Calculated properties

optB86b-vdW run on bilayer of ZrSSe (Se-Zr-S from the bottom) on ZrSSe (S-Zr-Se from the bottom) sliding from AbC AcB to AbC BaC stacking, sites lettered from the bottom, anions in capitals (remark: the same calculation in r2SCAN+rVV10 missed its lab check; sensitive to the choice of valence shells) finished: Frenkel–Kontorova width of a shear-type domain wall = 4.22 nm
LDA run on pair of identically oriented GaSe monolayers undergoing interlayer slip from AbbA BccB to AbbA CaaC stacking, under a vertical pressure of 1 GPa, sites lettered from the bottom, anions in capitals (remark: the same calculation in r2SCAN+rVV10 missed its lab check) finished: Frenkel–Kontorova width of a shear-type domain wall = 3.27 nm
r2SCAN+rVV10 run on bilayer of MoSSe (S-Mo-Se from the bottom) on MoSSe (Se-Mo-S from the bottom) sliding from AbA BcB to AbA CaC stacking, at +2% biaxial strain, sites lettered from the bottom, anions in capitals (remark: this method missed its lab check) finished: Frenkel–Kontorova width of a shear-type domain wall = 3.68 nm
LDA run on bilayer of WSiGeN4 (N-Ge-N-W-N-Si-N from the bottom) on WSiGeN4 (N-Si-N-W-N-Ge-N from the bottom) sliding from AbBcBbA BcCaCcB to AbBcBbA CaAbAaC stacking, sites lettered from the bottom, anions in capitals (remark: the same calculation in r2SCAN+rVV10 missed its lab check) finished: Frenkel–Kontorova width of a shear-type domain wall = 7.22 nm
rev-vdW-DF2 run on antiparallel CdI₂-type ZnI₂ bilayer, sliding path from AbC AcB stacking to AbC BaC stacking, sites lettered from the bottom, anions in capitals (remark: the same calculation in r2SCAN+rVV10 missed its lab check; sensitive to the choice of valence shells) finished: Frenkel–Kontorova width of a shear-type domain wall = 2.80 nm
optB86b-vdW run on bilayer of α-In₂Se₃-type Al₂Te₃ (fourfold side down) on α-In₂Se₃-type Al₂Te₃ (fourfold side up) sliding from AcBbA BcCaB to AcBbA CaAbC stacking, sites lettered from the bottom, anions in capitals (remark: the same calculation in r2SCAN+rVV10 missed its lab check; sensitive to the choice of valence shells) finished: Frenkel–Kontorova width of a shear-type domain wall = 4.05 nm
LDA run on a bilayer of WSSe (Se-W-S from the bottom) on WSSe (S-W-Se from the bottom) sliding from AbA BcB to AbA CaC stacking, under a vertical pressure of 8 GPa, sites lettered from the bottom, anions in capitals (remark: the same calculation in r2SCAN+rVV10 missed its lab check) finished: Frenkel–Kontorova width of a shear-type domain wall = 2.03 nm
rev-vdW-DF2 run on bilayer of H-MoSeTe (Se-Mo-Te from the bottom) on H-MoSeTe (Te-Mo-Se from the bottom) sliding from AbA BcB to AbA CaC stacking, sites lettered from the bottom, anions in capitals (remark: the same calculation in r2SCAN+rVV10 missed its lab check; sensitive to the choice of valence shells) finished: Frenkel–Kontorova width of a shear-type domain wall = 3.42 nm